1. SiMe2(OMe)2 adsorbed on hydroxylated α-Al2O3(0001), with 15.3 bridging OH per nm², coverage 0.73 per nm², intact: r²SCAN+rVV10 (remark: not checked against measurements) binding energy to the surface (negative if bound) -0.79 eV
2. germanium (Fd-3m, No. 227), Fe interstitial at the (111) coherent twin boundary, charge 0: PBEsol on rescaled r²SCAN geometries (VASP) (remark: not checked against measurements) segregation energy at the lowest-energy site in the fault (negative = bound) -0.173 eV